Q: What does r2SCAN+U give for Mg2FeRuO6 in R3, #146 (absolute temperature 300 K)?
A: The frequency below which heat is carried in 100 nm grains (50%) is 111 cm-1 and the frequency below which heat is carried in 100 nm grains (90%) is 215 cm-1.

Task: estimate the r²SCAN result for delafossite LuAgO2 (absolute temperature 600 K).
Answer: frequency below which heat is carried in 100 nm grains (50%) 92 cm-1 and frequency below which heat is carried in 100 nm grains (90%) 349 cm-1